Crystal  System  Method  Remark  Result
thermal ALD of Co on Co(0001) from Co(Me-amd)2, then AlH3(N(CH3)3)  doses: 10 Pa for 2 s then 100 Pa for 10 s, with 5 s purges, Me-amd: N,N'-dimethylacetamidinate  a mean-field microkinetic model on optB88-vdW//rev-vdW-DF2 (worse than guessing on published processes)  this model missed its lab check; the model has no sink for the precursor's carbon, so any that stays limits growth; saturation is unsure, as dense layers rebuild the surface; the cycles deposit an excess of the co-reactant's metal, with solid AlN favoured; the co-reactant alone keeps depositing its own metal  net per-cycle Co growth at 200 °C 0.00 atoms/nm²; net per-cycle Co growth at 300 °C 0.084 atoms/nm²
thermal ALD of CoSi2 on Co/Si-terminated CoSi2(110) from CoCl2, then SiH3Cl  doses: 10 Pa for 2 s then 100 Pa for 10 s, with 5 s purges  a mean-field microkinetic model on r²SCAN+rVV10//rev-vdW-DF2 (worse than guessing on published processes)  this model missed its lab check; growth may be false or begin too cold, as the functionals may put it too far downhill; growth from the precursor alone may be false; some by-products' volatility is assumed; saturation is unsure, as dense layers rebuild the surface; self-limited growth, off the film's composition  net per-cycle Co growth at 100 °C 16 atoms/nm²; net per-cycle Si growth at 100 °C 1.2 atoms/nm²